First-principles data

| formula | case | functional | remark | result |
|---|---|---|---|---|
| α-Al2O3 | Ge–F complex (Ge_Al–F_O), charge -1, spin 1/2, about C1 symmetry, nucleus: O with 4 Al at 1.87 to 1.99 Å, 2.86 Å from the atom with the most spin | r²SCAN on HSE06 geometries | this charge is never the stable one; in a test radical the isotropic part was over 25% off the all-electron value | ¹⁷O Fermi contact term -44.8 MHz; axial component of the ¹⁷O hyperfine tensor, (A∥ − A_iso)/2 -4.42 MHz |
| m-HfO2 | H–W complex (H_i–W_Hf), charge +1, spin 1, about C1 symmetry, nucleus: O with 1 W at 2.01 Å and 2 Hf at 2.07 to 2.16 Å, 2.01 Å from the atom with the most spin | DD-PBE0 on HSE06 geometries | - | ¹⁷O Fermi contact term -0.55 MHz; axial component of the ¹⁷O hyperfine tensor, (A∥ − A_iso)/2 -2.84 MHz; ¹⁷O nuclear quadrupole coupling e²Qq/h -2.31 MHz; Voronoi atomic spin population ρ 0.070 electrons |